We ran HSE on tetragonal Be2 C1 N4 Si3 (I4̄m2, tetragonal) and found that its ΔE_f is -1.07 eV/atom.

When trigonal Cu1 In2 K1 O4 (P3̄m1, trigonal) is calculated with r²SCAN+U, the rigidity modulus is 43 GPa and the elastic modulus is 114 GPa.

We ran a model fitted to full electron-phonon transport (PBEsol, on bands fitted to HSE06's, with spin-orbit coupling) on ZnBe3Te4 (I-42m) (carriers: holes) and found that its maximum p-type power factor (direction-averaged, from a model fitted to full matrix elements) is 17 μW/(cm K²).

When CsAl3SnSb2 (Ama2) is calculated with r²SCAN, the density is 4.21 g/cm^3, the E_hull (compound itself excluded from the hull) is 52 meV/atom and the E_coh per atom is 3.08 eV/atom.

When orthorhombic K4 Li2 Rb1 Te2 (Pnma, orthorhombic) (compare: mixture) is calculated with RPBE against the same mixture relaxed again, the RPBE formation energy with respect to the mixture of competing phases is 36 meV/atom.

When cinnabar (HgS) (P3121) is calculated with r²SCAN+rVV10, the ΔE_f is -0.24 eV/atom. Experiment gives it a formation enthalpy of -58.2 kJ/mol (298 K, red form).

When rhombohedral Mg2 Mn1 O8 Ti3 (R3m, rhombohedral) (double counting: following, bands: pbesol, kelvin: 600) is calculated with PBEsol+DMFT at 600 K, the sensitivity of the electrical resistivity to a factor-of-ten decrease in the assumed scattering rate is 46 %.

When rhombohedral La2 Ni2 O12 Pb1 Ru2 Sr1 (R3, rhombohedral) is calculated with HSE, the theoretical bandgap energy is 2.03 eV.